[LDA] tin-doped Hf0.5Zr0.5O2, antipolar orthorhombic phase (Pbca), dopant concentration 12.5% of cation sites, zero stress, one Hf14Zr14Sn4O64 special quasirandom structure (SQS) (remark: not checked against measurements): E − E_Pca2_1 = -13.8 meV per formula unit
[PBEsol] HfO2, antipolar o-phase (Pbca), Si on 3.12% of cation sites, 3.12% of O sites vacant and uncompensated, zero stress, one Hf31SiO62 special quasirandom structure (SQS) (remark: not checked against measurements): E − E_Pca2_1 = -25.4 meV per formula unit
[r2SCAN+rVV10] tetragonal (P42/nmc) Hf0.5Zr0.5O2 with Al on 12.5% of the cation sites, Ge on 6.25% of the cation sites and compensating vacancies on 3.12% of the O sites, stress-free, one quasi-random Hf13Zr13Al4Ge2O62 cell (remark: this method missed its lab check; the polar phase is strongly distorted; the tetragonal cell is distorted, and is tetragonal only on average): E − E_Pca2_1 = -85.1 meV per formula unit
[r2SCAN] tellurium-doped HfO2, antipolar orthorhombic phase (Pbca), dopant concentration 3.12% of cation sites, zero stress, one Hf31TeO64 special quasirandom structure (SQS) (remark: not checked against measurements): E − E_Pca2_1 = -11.2 meV per formula unit
[LDA] Hf0.5Zr0.5O2 in the antipolar Pbca phase with Sc substituting on 6.25% of cation sites and O-site vacancies on 1.56% (compensating) plus 3.12% (uncompensated) of O sites, zero stress, one Hf15Zr15Sc2O61 special quasirandom structure (SQS) (remark: not checked against measurements): E − E_Pca2_1 = -13.3 meV per formula unit
[HSE06 on r2SCAN+rVV10 geometries] tetragonal (P42/nmc) ZrO2 with Fe on 18.8% of the cation sites and compensating vacancies on 4.69% of the O sites, stress-free, one quasi-random Zr26Fe6O61 cell (remark: the same calculation in r2SCAN+rVV10 missed its lab check; the tetragonal cell is distorted, and is tetragonal only on average; an electronic state is unsure): E − E_Pca2_1 = -28.3 meV per formula unit
[HSE06 on r2SCAN+rVV10 geometries] ZrO2, antipolar o-phase (Pbca), Sn on 6.25% of cation sites, 3.12% of O sites vacant and uncompensated, zero stress, one Zr30Sn2O62 special quasirandom structure (SQS) (remark: not checked against measurements): E − E_Pca2_1 = 0.1 meV per formula unit
[HSE06 on r2SCAN+rVV10 geometries] monoclinic ZrO2, space group P21/c, with Ce substituted on 9.38% of the cation sublattice, zero stress, one Zr29Ce3O64 special quasirandom structure (SQS) (remark: not checked against measurements): E − E_Pca2_1 = -43.4 meV per formula unit
[r2SCAN] ZrO2 with the monoclinic P21/c structure, Bi acceptors on 12.5% of the cation sublattice, O-site vacancies (3.12%) providing charge compensation, zero stress, one Zr28Bi4O62 special quasirandom structure (SQS) (remark: not checked against measurements; the monoclinic phase is strongly distorted): E − E_Pca2_1 = -20.5 meV per formula unit
[PBEsol] HfO2 in the orthorhombic Pbcn structure with 6.25% Lu and 6.25% Ta substitution on the cation sublattice, zero stress, one Hf28Lu2Ta2O64 special quasirandom structure (SQS) (remark: not checked against measurements): E − E_Pca2_1 = 56.8 meV per formula unit
[HSE06 on r2SCAN+rVV10 geometries] antipolar Pbca Hf0.5Zr0.5O2 co-doped with 3.12% La and 3.12% Ga on the cation sublattice and charge-compensated by 1.56% vacancies on the O sublattice, zero stress, one Hf15Zr15LaGaO63 special quasirandom structure (SQS) (remark: not checked against measurements): E − E_Pca2_1 = -12.5 meV per formula unit
[r2SCAN] monoclinic ZrO2, space group P21/c, with Sn substituted on 25% of the cation sublattice, zero stress, one Zr24Sn8O64 special quasirandom structure (SQS) (remark: not checked against measurements): E − E_Pca2_1 = -37.8 meV per formula unit
[r2SCAN] HfO2 with the monoclinic P21/c structure, Y acceptors on 18.8% of the cation sublattice, O-site vacancies (4.69%) providing charge compensation, zero stress, one Hf26Y6O61 special quasirandom structure (SQS) (remark: not checked against measurements; the polar phase is strongly distorted): E − E_Pca2_1 = -17.3 meV per formula unit
[r2SCAN] monoclinic (P21/c) Hf0.5Zr0.5O2 with Gd on 18.8% of the cation sites and compensating vacancies on 4.69% of the O sites, stress-free, one quasi-random Hf13Zr13Gd6O61 cell (remark: not checked against measurements; the polar phase is strongly distorted; a more distorted form of the stress-free polar phase is lower): E − E_Pca2_1 = -20.3 meV per formula unit
[LDA] carbon-doped Hf0.5Zr0.5O2, antipolar orthorhombic phase (Pbca), dopant concentration 3.12% of cation sites, zero stress, one Zr16Hf15CO64 special quasirandom structure (SQS) (remark: not checked against measurements): E − E_Pca2_1 = -12.4 meV per formula unit
[r2SCAN+rVV10] ZrO2 in the monoclinic P21/c phase with cation-site fractions of 3.12% Ga and 3.12% Sc and a compensating O-site vacancy fraction of 1.56%, zero stress, one Zr30GaScO63 special quasirandom structure (SQS) (remark: not checked against measurements): E − E_Pca2_1 = -31.5 meV per formula unit
[r2SCAN+rVV10] monoclinic HfO2 in P21/c symmetry with an Ce fraction of 6.25% on the cation sites, dopants occupying neighbouring cation planes in turn, the planes normal to c of the polar phase, fully relaxed Hf30Ce2O64 supercell (remark: not checked against measurements): E − E_Pca2_1 = -26.7 meV per formula unit
[r2SCAN] monoclinic (P21/c) Hf0.5Zr0.5O2 with Y on 3.12% of the cation sites and Ta on 3.12% of the cation sites, stress-free, one quasi-random Hf15Zr15YTaO64 cell (remark: not checked against measurements): E − E_Pca2_1 = -52.1 meV per formula unit
[PBEsol] antipolar orthorhombic (Pbca) HfO2 with Sc on 6.25% of the cation sites and compensating vacancies on 1.56% of the O sites, stress-free, one quasi-random Hf30Sc2O63 cell (remark: not checked against measurements): E − E_Pca2_1 = -13.0 meV per formula unit
[PBEsol] monoclinic HfO2, space group P21/c, with Ti substituted on 12.5% of the cation sublattice, zero stress, one Hf28Ti4O64 special quasirandom structure (SQS) (remark: not checked against measurements): E − E_Pca2_1 = -68.1 meV per formula unit
[PBEsol] vacancy-compensated monoclinic P21/c HfO2 (12.5 cation% Al, 3.12% of O sites vacant) with the dopants in successively filled adjacent cation layers perpendicular to [010] of the polar phase, fully relaxed Hf28Al4O62 supercell (remark: not checked against measurements): E − E_Pca2_1 = -57.0 meV per formula unit
[r2SCAN] antipolar o-HfO2 (Pbca) with 6.25% anion-site N doping compensated by V_O on 3.12% of O sites, fully relaxed Hf32O58N4 supercell (remark: not checked against measurements): E − E_Pca2_1 = -1.0 meV per formula unit
[r2SCAN+rVV10] antipolar Pbca ZrO2 co-doped with 6.25% Y and 6.25% Sc on the cation sublattice and charge-compensated by 3.12% vacancies on the O sublattice, zero stress, one Zr28Y2Sc2O62 special quasirandom structure (SQS) (remark: not checked against measurements; a more distorted form of the stress-free polar phase is lower): E − E_Pca2_1 = -6.9 meV per formula unit
[HSE06 on r2SCAN+rVV10 geometries] zirconium-doped HfO2, antipolar orthorhombic phase (Pbca), dopant concentration 25% of cation sites, zero stress, one Hf24Zr8O64 special quasirandom structure (SQS) (remark: not checked against measurements): E − E_Pca2_1 = -11.9 meV per formula unit